{"compound": "FeSi2", "space_group": "P4/mmm", "system": "antisite disorder, long-range order parameter 0.74, where 1 is ordered and 0 random, begun with parallel moments, atoms at rest, averaged over directions", "method": "r2SCAN + Kubo-Greenwood on PBEsol geometries", "remark": "not checked against measurements; the true value may be far higher, owing to localization; the host has few or slow carriers, so it may be off severalfold; not fully relaxed; this functional tends to overestimate metals' moments", "residual electrical resistivity of the up-spin subband alone (initial moments taken as spin up) [μΩ cm]": 590, "residual resistivity ρ_↓ of the spin channel antiparallel to the initial magnetic moments [μΩ cm]": 1100}
{"compound": "TiSi", "space_group": "Pnma", "system": "site-exchange disorder, long-range order parameter 0.75, where 1 is ordered and 0 random, begun with parallel moments, atoms at rest, averaged over directions", "method": "r2SCAN + Kubo-Greenwood on PBEsol geometries", "remark": "not checked against measurements; may be somewhat high, as the method gives the perfect crystal a resistivity too; the host has few or slow carriers, so it may be off severalfold; the lattice partly rebuilt itself on relaxing; a cell changed shape, which a film might not allow; this functional tends to overestimate metals' moments; relaxed without spin", "residual electrical resistivity of the up-spin subband alone (initial moments taken as spin up) [μΩ cm]": 380, "residual resistivity ρ_↓ of the spin channel antiparallel to the initial magnetic moments [μΩ cm]": 390}